Simulation summary

| Compound | Space group | System | Method | Remark | Result |
|---|---|---|---|---|---|
| chlorine interstitial in the subsurface region of Al$_3$Ti(110) (Al-terminated) | - | 1.4 × 10¹⁴ Cl atoms/cm², most stable position in the 2.15–5 Å depth range | rev-vdW-DF2 | this method missed its lab check on pure metals; metastable, as a structure with a displaced host atom lies over 1 eV lower | absorption energy (Cl taken from gaseous HCl minus ½ H2, negative if exothermic) 4.00 eV; energy relative to Cl on the surface 5.36 eV |
| β-Ga2O3 | C2/m | Be on Ga's site next to C on O's site, charge +1, at a 4-fold site of Ga, 4-fold site of Ga and a 3-fold site of O, C1 symmetry, atom: the defect's C, with 1 O, 1 Be and 1 Ga as neighbours | r2SCAN | - | on-site force constant (stiffest axis, with all other atoms held) 55.2 eV/Å²; on-site force constant (middle axis, with all other atoms held) 27.5 eV/Å²; on-site force constant (softest axis, with all other atoms held) 9.62 eV/Å² |
| isolated neutral Lu–Re atom pair | - | head-on impact, CM-frame energies, lowest electronic state obtained | scalar-relativistic LDA | not checked against measurements | distance of closest approach (at 300 eV) 0.967 Å; distance of closest approach (at 1000 eV) 0.750 Å; distance of closest approach (at 3000 eV) 0.573 Å |
| Cl-decorated V_O near the interface between Al$_2$O$_3$ and cation-terminated In$_{0.5}$Ga$_{0.5}$As(001) | - | 0.1 Å into the In$_{0.5}$Ga$_{0.5}$As from interface 1, its upper cation-terminated (001) face against Al$_2$O$_3$ | r2SCAN | one site in one model; includes a wider rearrangement of the stack; not checked against measurements | binding energy (positive if bound) relative to a free Cl atom (Fermi level at the VBM of In0.5Ga0.5As) 2.78 eV; binding energy (positive if bound) relative to a free Cl atom (Fermi level at mid-gap of In0.5Ga0.5As) 2.69 eV; binding energy (positive if bound) relative to a free Cl atom (Fermi level at the CBM of In0.5Ga0.5As) 2.59 eV |
| molybdenum monocarbide (MoC) | P$\bar{6}$m2 | vacancy-assisted iridium migration, substitutional on the C site, paired with V_C | RPBE on r²SCAN geometries | not checked against measurements; an upper bound; activation energies built on it missed their lab check | migration barrier (within the (001) plane) 2.95 eV; upper bound on the migration barrier (in all three dimensions) 4.16 eV; top of the highest hop in which the guest moves (above the lowest guest-vacancy pair) 1.41 eV |
| carbon (C) | Fd$\bar{3}$m | point defect Tc$_{\mathrm{C}}$, charge +1, spin 1, about Td symmetry, nucleus: C with 4 C at 1.53 to 1.55 Å, 4.39 Å from the atom with the most spin, mean of 12 alike | HSE06 | - | principal ¹³C hyperfine value (smallest in size) 0.00 MHz; principal ¹³C hyperfine value (middle in size) 0.03 MHz; principal ¹³C hyperfine value (largest in size) 0.68 MHz; core-polarization part of the isotropic ¹³C hyperfine coupling 0.01 MHz |
| bulk MnCl2 | R-3m | etch reaction MnCl2(s) + PF3(g) → MnCl2(PF3)(g) | RPBE//r²SCAN+rVV10 | only r2SCAN+rVV10 has a lab check's verdict | overall reaction energy per atom removed 0.81 eV |
| InGaZnO$_4$ (amorphous, low density, 5.24 g/cm³) | - | O atom (neighbours In at 2.05 Å (which has 4 O), In at 2.08 Å (5 O), In at 2.13 Å (6 O)), undefected host, quenched structure no. 8, broadening width 1 eV, energies corrected to reproduce the experimental peak in ZnO | r²SCAN with half a core hole | such values missed their lab check; a learned potential made the glass | onset of the O K-edge absorption (where the cross-section reaches 0.25 Mb) 531.37 eV; centroid of the O K-edge absorption (over 528 to 548 eV) 538.16 eV; peak energy of the O K-edge absorption (1st of 2 peaks) 533.8 eV; peak energy of the O K-edge absorption (2nd of 2 peaks) 537.3 eV |
| one Nb atom on free-standing monolayer 1T-TiS2 with one S vacancy in the upper face | - | - | RPBE on r²SCAN+rVV10 geometries | the same calculation in r2SCAN+rVV10 missed its lab check; a lower state that displaces an atom of the sheet isn't counted; a site away from the opening is lower | binding energy (at its deepest site, against the free atom, positive if bound) 5.29 eV; energy relative to an adatom on the pristine sheet (at its deepest site) 0.13 eV |
| the reaction SiH3N(CH3)2* → SiH2N(CH3)2* + H* on Si-terminated NiSi2(111) precovered with 1.7 PF3 per nm² | - | 1.15 nm² cell | RPBE//rev-vdW-DF2 | an adsorbed state may be short-lived; the barrier may be too high, as the path starts above the reactants' lowest state; the saddle has no imaginary mode on a rigid slab | activation barrier from the adsorbed reactant 0.50 eV |
| decomposition of adsorbed CCCHCHCO to adsorbed CHCHCC and adsorbed CO on the Rh(100) surface | - | - | harmonic transition-state theory on RPBE//rev-vdW-DF2 | - | log10 of the forward rate constant in s⁻¹ (200 °C) 10.6; log10 of the forward rate constant in s⁻¹ (300 °C) 11.2; log10 of the forward rate constant in s⁻¹ (400 °C) 11.7; log10 of the backward rate constant in s⁻¹ (300 °C, per site at unit coverages) 3.2 |
| bare (001) surface of monoclinic HfO$_2$ | - | C atom (bonded to 3 H and Si; one of 3 alike) of intact adsorbed SiMe3Cl, coverage = 0.95/nm2 | r²SCAN ΔSCF on r²SCAN+rVV10 geometries | not checked against measurements; the surface is metastable, as it has a lower form; at best metastable, as a reacted form is lower; a bond of the surface opens | core-level C 1s binding-energy shift (relative to C bonded to 3 H and Si in gaseous SiMe3Cl) 0.22 eV; initial-state part of the C 1s shift (relative to C bonded to 3 H and Si in gaseous SiMe3Cl) 1.15 eV; final-state (screening) part of the C 1s shift (relative to C bonded to 3 H and Si in gaseous SiMe3Cl) -0.93 eV |
| aqueous cleavage of the Si-O bond of Si(OH)3-OGe(OH)3 (a cluster model of SiGe's oxide) by HF2⁻ with NH4⁺ | - | microsolvated by 3 additional H2O, c(preassociated etchant) = 1 mol/L, associative path | ωB97M-V/SMD//B3LYP-D4 | this method missed its lab check | electronic energy of the reactant complex relative to the separated reactants -75.9 kJ/mol; electronic energy of the first transition state relative to the separated reactants (Si-F forms) -37.9 kJ/mol; electronic energy of the first intermediate relative to the separated reactants (adduct) -64.8 kJ/mol; electronic energy of the second transition state relative to the separated reactants (H transfer) -58.9 kJ/mol; electronic energy of the second intermediate relative to the separated reactants (adduct) -60.1 kJ/mol; electronic energy of the third transition state relative to the separated reactants (Si-O breaks) -58.6 kJ/mol |
| pristine Ir(111) | - | band of the skeletal bend at CH bonded to two C and Ru (mixed with the bend of CH bonded to two C and Ir; skeletal bend at Ru bonded to five C and three Ir; the higher in wavenumber of 2 such; 2 modes per cell) at the reacting site after the step RuCp2 → Ru(C5H5)* + C5H5*, cell area 1.0 nm² | rev-vdW-DF2 | such values missed their lab check in r2SCAN+rVV10; the product may have lower forms | harmonic wavenumber (intensity-weighted mean) 802 cm-1 |
| amorphous Al$_2$O$_3$ film on amorphous InGaZn$_4$O$_7$ | - | Al atom (bonded to 4 O at 1.70 to 1.94 Å; 3.1 Å from the defect's centre; 0.3 Å into the amorphous InGaZn4O7 from the interface) at an O vacancy (charge +2; 1.0 Å into the amorphous InGaZn4O7 from the interface) in a stack | PBEsol ΔSCF on HSE06 geometries | atoms' shifts narrowly missed their lab check; one small model of the interface; includes a wider rearrangement of the stack; the frozen core made Al's shifts 12% off in test molecules; includes this model's interface dipole | core-level Al 2p binding-energy shift (relative to the mean line inside the amorphous Al2O3 without the defect) 0.21 eV; initial-state part of the Al 2p shift (relative to the mean line inside the amorphous Al2O3 without the defect) 0.43 eV; final-state (screening) part of the Al 2p shift (relative to the mean line inside the amorphous Al2O3 without the defect) -0.22 eV |
| bare amorphous Al$_2$O$_3$ | - | one impact of a neutral 15 eV Ar atom, incident along the normal, aimed at a point 0.1 Å from the middle of the widest gap between the top atoms, trajectory axis 0.60 Å from O sitting 1.6 Å below the top and 1.78 Å from Al sitting 1.7 Å below the top, slab temperature 0 K, depth below the host's uppermost atom (above it counts as negative) | r²SCAN molecular dynamics | one trajectory, not a mean; a learned potential made the glass | distance from the projectile to its nearest atom (at 1.3 fs) 3.37 Å; distance from the projectile to its nearest atom (at 8.9 fs) 2.73 Å; distance from the projectile to its nearest atom (at 16.7 fs) 2.14 Å; distance from the projectile to its nearest atom (at 25.7 fs) 1.84 Å; distance from the projectile to its nearest atom (at 42.9 fs) 2.27 Å; distance from the projectile to its nearest atom (at 77.6 fs) 2.46 Å |